Calculated properties

[MS-PBEl] Zn5CdS2Se4 [P1, #1], In replacing Zn (In_Zn) (site 5 of 5), substituted fraction x = 1/10 (remark: doubtful: it includes the strain energy of another functional's geometry): ΔE_sub = 1.4 eV
[r2SCAN+rVV10] rhombohedral β-CuCNS, Ga replacing C (Ga_C), substituted fraction x = 1/8 (remark: doubtful: it includes the strain energy of another functional's geometry): ΔE_sub = 1.7 eV
[PET-MAD-S 1.6 (machine-learned potential)] ZrCo2Si2 [I4/mmm, #139], As replacing Si (As_Si), substituted fraction x = 1/10: ΔE_sub = 0.5 eV
[optB88-vdW] CoB2SnO6 [R-3], Bi substituting for Sn, 1 in 4 (remark: doubtful: it includes the strain energy of another functional's geometry): ΔE_sub = 1.5 eV
[DFT (r2SCAN)] HfGe3Si2N8 [C2/m], P substituting for N (next to 1 Ge, 1 Hf and 2 Si), 1 in 16 (remark: doubtful): ΔE_sub = 3.5 eV
[N12] silver bismuth ditelluride [R-3m, #166], I replacing Te (I_Te), substituted fraction x = 1/14: ΔE_sub = 0.1 eV
[DFT-PBEsol] Ga3In3As5Sb [Pmm2, #25], P replacing Sb (P_Sb), substituted fraction x = 1/4: ΔE_sub = -0.5 eV
[DFT (LDA)] Zn5Cu6Ge [P2/m, #10], Co replacing Cu (Co_Cu) (next to 4 Cu, 2 Ge and 6 Zn), substituted fraction x = 1/12 (remark: doubtful: it includes the strain energy of another functional's geometry): ΔE_sub = -0.1 eV
[DFT (LDA)] HgCd4Se2Te3 [Cm, #8], Bi replacing Te (Bi_Te) (site 2 of 3), substituted fraction x = 1/9 (remark: doubtful: it includes the strain energy of another functional's geometry): ΔE_sub = 1.2 eV
[DFT (r2SCAN)] delafossite CoPdO2, Rh replacing Co (Rh_Co), substituted fraction x = 1/7: ΔE_sub = 1.5 eV
[optB88-vdW] SnNiSb [R-3m, #166], Pb replacing Sb (Pb_Sb), substituted fraction x = 1/8 (remark: doubtful: it includes the strain energy of another functional's geometry): ΔE_sub = 0.2 eV
[DFT-PBEsol] VZnO3 [Cmcm, #63], P replacing O (P_O) (4-fold site), substituted fraction x = 1/18: ΔE_sub = 4.7 eV
[vdW-DF] HfLa2MgO6 [P21/c, #14], N replacing O (N_O) (site 1 of 3), substituted fraction x = 1/24 (remark: doubtful: it includes the strain energy of another functional's geometry): ΔE_sub = 5.3 eV
[hybrid DFT (HSE06)] SnSi3 [P-4m2], Ga substituting for Sn (site 2 of 2), 1 in 6 (remark: doubtful: the k-mesh, or the interpolation on it, may be too coarse): ΔE_sub = 0.0 eV
[DFT-PBEsol] Bi3SbSe3 [P21/m, #11], Mg replacing Bi (Mg_Bi) (next to 1 Sb and 5 Se), substituted fraction x = 1/12: ΔE_sub = -0.8 eV
[DFT (LDA)] Magnéli phase Ti8O15, N replacing O (N_O) (site 14 of 15), substituted fraction x = 1/30 (remark: doubtful: it includes the strain energy of another functional's geometry): ΔE_sub = 2.7 eV
[DFT-PBEsol] CaScSe2 [P4/mmm], Hf substituting for Ca, 1 in 8: ΔE_sub = 2.1 eV
[DFT-PBEsol] cobalt arsenic sulfide [P213, #198], Sb replacing As (Sb_As), substituted fraction x = 1/8: ΔE_sub = 0.6 eV
[hybrid DFT (HSE06)] Ag4Cl3Br [I-42m, #121], S replacing Cl (S_Cl) (site 2 of 2), substituted fraction x = 1/12 (remark: doubtful: the k-mesh, or the interpolation on it, may be too coarse): ΔE_sub = 2.2 eV
[OFR2] NiAs-type titanium(II) selenide [P63/mmc, #194], Sb replacing Ti (Sb_Ti), substituted fraction x = 1/18 (remark: doubtful: it includes the strain energy of another functional's geometry): ΔE_sub = 4.1 eV
[r2SCAN+SOC] β-Mn-type Al2Mo3C, In replacing Al (In_Al), substituted fraction x = 1/8: ΔE_sub = 1.1 eV
[hybrid DFT (HSE06)] AgLa2Sr [P4mm, #99], Y replacing Sr (Y_Sr), substituted fraction x = 1/8: ΔE_sub = 0.2 eV
[DFT (r2SCAN)] NiIr4La2Ge3 [P-4m2, #115], Au replacing Ir (Au_Ir) (site 1 of 3), substituted fraction x = 1/12: ΔE_sub = 1.2 eV
[AM05] beta-cristobalite silicon dioxide [I-42d, #122], Pd replacing Si (Pd_Si), substituted fraction x = 1/16 (remark: doubtful: it includes the strain energy of another functional's geometry): ΔE_sub = 11.1 eV